Si (#227), carbon impurity on a silicon site at a pure-edge Lomer dislocation, Burgers vector 1/2⟨110⟩, line along ⟨110⟩, glide plane (001), core structure: 5/7 ring, one defect per 15.4 Å of line
functional: HSE06 on r²SCAN geometries
remark: the same calculation in r2SCAN missed its lab check; the crystal between the cell's cores is strongly sheared
binding energy to the dislocation (positive = attractive) at a Fermi level 0.23 eV above the VBM: 1.90 eV
binding energy to the dislocation (positive = attractive) at a Fermi level 0.93 eV above the VBM: 1.90 eV